Computed values

We ran time-dependent r2SCAN on tetragonal Zr3Si2 [P4/mbm] and found that its energy of the dominant peak in the electron energy-loss spectrum from time-dependent DFT is 18.3 eV.

We ran time-dependent r2SCAN on Ca2Ir2O7 [Fd-3m] and found that its energy of the dominant peak in the electron energy-loss spectrum from time-dependent DFT is 36.2 eV.

When C49 HfSi2 is calculated with time-dependent r2SCAN, the energy of the dominant peak in the electron energy-loss spectrum from time-dependent DFT is 19.3 eV.

When monoclinic RuCoSrO5 [P2_1/c] is calculated with time-dependent r2SCAN, the energy of the dominant peak in the electron energy-loss spectrum from time-dependent DFT is 31.9 eV.